DFT results

amorphous HfO2 with 6.7 OH per nm², reaction Mo(NMe2)4 → Mo(NMe2)3* + NMe2* (Mo(NMe2)4 = tetrakis(dimethylamido)molybdenum), 1.19 nm² cell, gas at 10 Pa | transition-state theory on optB88-vdW//r²SCAN+rVV10 (remark: r2SCAN+rVV10 missed its lab check on sticking probabilities; a lower path may exist; a spin crossing wasn't calculated; a structure isn't fully relaxed; crowded by its periodic images; one patch of a glass that a learned potential made; other bonds change too; the path was followed in a higher electronic state; the product can fall back, so it assumes a further step that takes 1 s; with estimated vibrations) | lg(r_net / s⁻¹) per site, competing pathways excluded, T = 150 °C -16.2 | lg(r_net / s⁻¹) per site, competing pathways excluded, T = 250 °C -16.8 | lg(r_net / s⁻¹) per site, competing pathways excluded, T = 350 °C -17.2 | lg(r_net / s⁻¹) per site, competing pathways excluded, T = 450 °C -17.5
methyl-functionalized amorphous SiO2 (model of SiOCH) with 2.8 Si-CH3/nm² and 1.4 OH/nm², reaction O-H* + Co(iPr-amd)2 → O-Co(iPr-amd)* + HiPr-amd (Co(iPr-amd)2 = bis(N,N'-diisopropylacetamidinato)cobalt), at a gas pressure of 10 Pa, in a 1.45 nm² simulation cell | transition-state theory on ωB97M-V//r²SCAN+rVV10 (remark: r2SCAN+rVV10 missed its lab check on sticking probabilities; one patch of a glass that a learned potential made; the slab may have a lower form) | lg(r_net / s⁻¹) per site, competing pathways excluded, T = 150 °C 4.1 | lg(r_net / s⁻¹) per site, competing pathways excluded, T = 250 °C 4.0 | lg(r_net / s⁻¹) per site, competing pathways excluded, T = 350 °C 3.3 | lg(r_net / s⁻¹) per site, competing pathways excluded, T = 450 °C 2.3
TiN(111) surface with a full O monolayer at bulk-continuation N sites, one in three O present as O-H, reaction O-[C6H11]* + HfCl4 → O-HfCl3* + [C6H11]Cl at a full inhibitor layer of 3-hexyne (bound by hexyne + H* → C6H11*; 3.1 per nm²), less one molecule per cell,, at a gas pressure of 10 Pa, in a 1.62 nm² simulation cell | transition-state theory on optB88-vdW//r²SCAN+rVV10 (remark: not checked against measurements; from a constrained structure, not a true saddle; the final products' energy is unknown; with estimated vibrations) | lg(r_net / s⁻¹) per site, competing pathways excluded, T = 150 °C -38.2 | lg(r_net / s⁻¹) per site, competing pathways excluded, T = 250 °C -31.2 | lg(r_net / s⁻¹) per site, competing pathways excluded, T = 350 °C -26.5
bare W(110), reaction Hf(NMe2)4 → C8H23HfN4* + H* (by C-H scission; Hf(NMe2)4 = tetrakis(dimethylamido)hafnium) at a full inhibitor layer of benzoic acid (bound by PhCOOH → C7H5O2* + ½ H2; 2.0 per nm²), 1.48 nm² cell, gas at 10 Pa | transition-state theory on r²SCAN+rVV10 (remark: not checked against measurements; assumes that the H is carried off; with estimated vibrations) | lg(r_net / s⁻¹) per site, competing pathways excluded, T = 150 °C -5.1 | lg(r_net / s⁻¹) per site, competing pathways excluded, T = 250 °C -5.5 | lg(r_net / s⁻¹) per site, competing pathways excluded, T = 350 °C -5.6